1. Ir on W's site in amorphous W2N, mean over sites: r2SCAN meta-GGA (remark: not checked against measurements; a learned potential made the glass) formation energy of the substitutional atom, bulk Ir and W references -0.57 eV
2. gas-phase reaction TiF4(py) → TiF4 + pyridine, py: pyridine: a collision-limit estimate on PBE0-D3(BJ) (remark: not checked against measurements) log10 k∞ (s⁻¹), upper bound, 200 °C 8.8, log10 k∞ (s⁻¹), upper bound, 300 °C 10.4, log10 k∞ (s⁻¹), upper bound, 400 °C 11.4
3. gas-phase dissociative ionization e⁻ + MeC≡CMe → CH3CCCH2⁺ + H + 2 e⁻, parent molecule: 2-butyne: B2GP-PLYP-D3(BJ)//ωB97X-D3(BJ) (remark: this method's mean absolute error is over its lab check's limit) thermochemical threshold at 0 K 11.59 eV
4. amorphous Al2O3 with 7.2 OH/nm², full inhibitor layer of aniline (bound by aniline + OH* → C6H6N* + H2O), 1.11 nm² cell, 4.5 molecules per nm²: r2SCAN+rVV10 (remark: one patch of a glass that a learned potential made; the full layer is unfavourable at 200 °C and 100 Pa; the slab has a lower form) widest opening diameter with the most weakly bound molecule removed 2.7 angstrom, fractional surface coverage by the molecules' van der Waals spheres 0.94, maximum pinhole diameter 1.5 angstrom, mean molecular height above the surface, measured to the topmost atom 4.5 angstrom
5. tetragonal (P42/nmc) HfO2:Nd with Nd at a cation-site fraction of 6.25% and compensating V_O at an O-site fraction of 1.56%, clamped to the polar phase's (111) plane at +2% biaxial strain, in its own lowest orientation, one quasi-random Hf30Nd2O63 cell: r2SCAN+rVV10 (remark: not checked against measurements; the tetragonal cell is distorted, and is tetragonal only on average; 4f levels left out) calculated bandgap (counting any defect levels) 4.9 eV
6. free pair of neutral boron and tungsten atoms, lowest electronic state found, head-on collision, by centre-of-mass energy: scalar-relativistic r2SCAN (remark: not checked against measurements; lacks spin-orbit coupling, which matters here) r_min(E = 1 eV) 1.455 angstrom, r_min(E = 3 eV) 1.387 angstrom, r_min(E = 10 eV) 1.243 angstrom, r_min(E = 30 eV) 1.050 angstrom, r_min(E = 100 eV) 0.819 angstrom, r_min(E = 300 eV) 0.613 angstrom
7. amorphous SiO2 with 4.1 OH/nm², reaction [C4H12NSi]* + Mo(cht)(CO)3 → [C4H12NSi]Mo(cht)(CO)2* + CO (Mo(cht)(CO)3 = tricarbonyl(cycloheptatriene)molybdenum) at a full inhibitor layer of bis(dimethylamino)dimethylsilane (bound by SiMe2(NMe2)2 + H* → SiC4H12N* + C2H7N; 2.1 per nm²), 1.45 nm² cell, gas at 10 Pa: transition-state theory on ωB97M-V//r2SCAN+rVV10 (remark: not checked against measurements; from a constrained structure, not a true saddle; one patch of a glass that a learned potential made; the reference layer relaxed to a lower form; the slab has a lower form; with estimated vibrations) log10 of the net rate per site in s⁻¹ at 150 °C, ignoring competing reactions -6.2, log10 of the net rate per site in s⁻¹ at 250 °C, ignoring competing reactions -5.3, log10 of the net rate per site in s⁻¹ at 350 °C, ignoring competing reactions -4.7
8. clean Ru(0001) surface, reaction [C2F3O2]* + Hf(NMe2)4 → NMe2* + [C2F3O2]Hf(NMe2)3* (Hf(NMe2)4 = tetrakis(dimethylamido)hafnium) at a full inhibitor layer of CF3COOH (bound by CF3COOH → C2O2F3* + ½ H2; 6.3 per nm²), 1.57 nm² cell, gas at 10 Pa: transition-state theory on r2SCAN+rVV10 (remark: not checked against measurements; from a constrained structure, not a true saddle; its electronic state is in doubt; the adsorbed precursor is ionized, so this holds only at about one per cell; with estimated vibrations) log10 A (s⁻¹), reaction from the adsorbed state, 250 °C 8.6, log10 of the forward rate constant from the adsorbed state (s⁻¹) at 250 °C -45.2
9. elementary step BH2N(C(CH3)(NCH(CH3)2))(CH(CH3)2)* → BHN(C(CH3)(NCH(CH3)2))(CH(CH3)2)* + H* over Cu(111): rev-vdW-DF2 (remark: not checked against measurements) reaction energy with each species adsorbed separately 0.33 eV
10. bare TiN(100), reaction Ru(C6H6)(chd) → Ru(chd)* + C6H6* (Ru(C6H6)(chd) = (benzene)(1,3-cyclohexadiene)ruthenium) at a full inhibitor layer of acetic acid (bound by AcOH → C2H3O2* + ½ H2; 5.6 per nm²), less one molecule per cell,, 1.78 nm² cell: optB88-vdW//r2SCAN+rVV10 (remark: not checked against measurements; from a constrained structure, not a true saddle) ETS − E(separated reactants) -0.49 eV, transition-state destabilization by the inhibitor (positive if raised), inhibited minus uninhibited surface at their respective best sites 0.50 eV
11. H2O surface species on a NiSi2(111) slab with silicon termination: rev-vdW-DF2 (remark: this method missed its lab check on binding energies) free energy of adsorption with harmonic vibrational contributions at 200 °C and 10 Pa 0.79 eV, free energy of adsorption with harmonic vibrational contributions at 300 °C and 10 Pa 1.00 eV, free energy of adsorption with harmonic vibrational contributions at 400 °C and 10 Pa 1.20 eV
12. Ta on the Ti site at the 180° ferroelectric domain wall on the (100) plane in tetragonal BaTiO3, with a and b clamped to SrTiO3, charge +1, defect at (0.5, 0.5, 0.5) of the non-polar parent's cell, one defect per 65 Å² of wall, wall moving held flat: r2SCAN on r2SCAN+rVV10 geometries (remark: not checked against measurements; uncorrected for its images' field, which can attract the wall) barrier to the wall stepping through the defect in the more favourable direction 0.211 eV, activation energy of the single wall step that crosses the defect, taken in the harder direction 0.211 eV, highest overall energy barrier for domain-wall motion past the defect in the easier direction 0.318 eV, overall barrier to wall passage through the defect, higher-barrier direction 0.318 eV